Simulation summary

When a film of Na₂Se(111) on Na₂S(111) is calculated with r2SCAN+rVV10, the work of separation is 0.672 J/m², the minimum atom–atom distance between film and substrate is 2.79 Å and the potential step due to the interface dipole is 0.00996 eV.

When Fm-3m Pt(110) on Fdd2 TiP2S6(100) is calculated with r2SCAN+rVV10, the minimum atom–atom distance between film and substrate is 2.18 Å and the potential step due to the interface dipole is 0.225 eV.

When a film of As(0001) on Bi₃Se₄(0001) is calculated with r2SCAN+rVV10, the work of separation is 0.261 J/m², the minimum atom–atom distance between film and substrate is 3.48 Å and the ΔΦ (As relative to Bi₃Se₄) is -0.307 eV.

We ran r2SCAN+rVV10 on a film of SrTa₂O₆(001) on InAs(110) and found that its work of separation is 0.478 J/m², its minimum atom–atom distance between film and substrate is 2.32 Å and its potential step due to the interface dipole is -0.414 eV.

When a film of Sn(100) on ScPd₃(111) is calculated with r2SCAN+rVV10, the work of separation is 2.37 J/m², the minimum atom–atom distance between film and substrate is 2.58 Å and the ΔΦ (Sn relative to ScPd₃) is -0.327 eV.

We ran r2SCAN+rVV10 on SnO₂(101) (rutile type) covered by Au(001) (remark: this method failed a lab check: a work of adhesion's change between two substrates) and found that its work of separation is 1.22 J/m², its metal–substrate work of adhesion W_a (not exceeding 2σ_metal) is 1.22 J/m² and its contact angle is 97.3 °.

When C2/c ZnSiO3(110) on P63/mmc MoTe2(0001) is calculated with r2SCAN+rVV10, the work of separation is 0.354 J/m², the minimum atom–atom distance between film and substrate is 3.02 Å and the potential step due to the interface dipole is 0.415 eV.

When a film of ScB₂(10-11) on CoSi₂(110) is calculated with r2SCAN+rVV10, the work of separation is 3.35 J/m², the minimum atom–atom distance between film and substrate is 1.95 Å and the ΔΦ (ScB₂ relative to CoSi₂) is -1.17 eV.

We ran r2SCAN+rVV10 on a film of Tl(0001) on Hf₂N₂S(0001) (remark: this method failed a lab check: work of separation) and found that its work of separation is 0.722 J/m².

We ran r2SCAN+rVV10 on a film of TaSb₂(001) on Rb₂O(100), fit 2 and found that its minimum atom–atom distance between film and substrate is 1.95 Å and its potential step due to the interface dipole is 3.11 eV.

We ran r2SCAN+rVV10 on a film of GaF₃(10-14) on BaSe(100) and found that its work of separation is 0.880 J/m², its minimum atom–atom distance between film and substrate is 2.44 Å and its potential step due to the interface dipole is 3.33 eV.

We ran r2SCAN+rVV10 with HSE06 band edges on Sb₂Se₃(100) on SnO₂(100) and found that its ΔE_v (Sb₂Se₃ relative to SnO₂) is 2.76 eV and its ΔE_c (Sb₂Se₃ relative to SnO₂) is 1.25 eV.